First-principles data

At the optB88-vdW level, VMo3B4 (Pm, No. 6) (remark: doubtful: it includes the strain energy of another functional's geometry) shows a mixing energy relative to VB and MoB in the Pnma structure of -10.43 meV per atom.
According to LDA, V3MoB4 (Pm, No. 6) (remark: doubtful: it includes the strain energy of another functional's geometry) has a mixing energy relative to VB and MoB in the Pnma structure of -14.68 meV per atom.